Calculated properties

DFT (PBE) run on hexagonal InAuTe (P6_3/mmc) (remark: doubtful: it relaxed to a cell whose proportions differ from the given one's by over 8%) finished: computed VBM–CBM gap = 0.00 eV
DFT (r2SCAN) run on rhombohedral Cd2Zn3S3Se2 (R3m) finished: computed VBM–CBM gap = 1.75 eV